First-principles data

[GGA-PBEsol] SnAg2S2Se (Cmc21, orthorhombic): formation energy from the elements = -0.22 eV atom⁻¹
[PET-OMat-S (machine-learned potential)] HfZr7Fe2Ni2As4 (Cm): formation energy from the elements = -0.77 eV atom⁻¹
[GGA-PBEsol] GaAlIn2Se6 (P1, triclinic): formation energy from the elements = -0.58 eV atom⁻¹
[r²SCAN] Ru3FeP4 (C2, monoclinic): formation energy from the elements = -0.29 eV atom⁻¹
[SCAN+rVV10] Cu4Sr4SOSe2F4 (I4mm, tetragonal) (remark: doubtful: it includes the strain energy of another functional's geometry): formation energy from the elements = -2.26 eV atom⁻¹
[vdW-DF] RhCu4Al5 (P4/m) (remark: doubtful: it includes the strain energy of another functional's geometry): formation energy from the elements = -0.30 eV atom⁻¹
[GGA-PBEsol] ZrOTe (P4/nmm, tetragonal), freestanding sheet, 1L (remark: doubtful: it includes the strain energy of another functional's geometry): formation energy from the elements = -2.17 eV atom⁻¹
[GGA-PBEsol] Pt4Ca3Si2 (C2/m, monoclinic): formation energy from the elements = -0.93 eV atom⁻¹
[SevenNet-0 (machine-learned potential)] CoTi2 (Fd-3m, cubic): formation energy from the elements = -0.35 eV atom⁻¹
[r²SCAN] Cd2Nb2O7 (cadmium pyroniobate) (C2/m, monoclinic): formation energy from the elements = -2.37 eV atom⁻¹
[HSE06] AlCu4 (I4/m, tetragonal) (remark: doubtful: it includes the strain energy of another functional's geometry): formation energy from the elements = -0.15 eV atom⁻¹
[HSE06] Sr4Sn2Bi5 (P2/m) (remark: doubtful: it includes the strain energy of another functional's geometry): formation energy from the elements = -0.63 eV atom⁻¹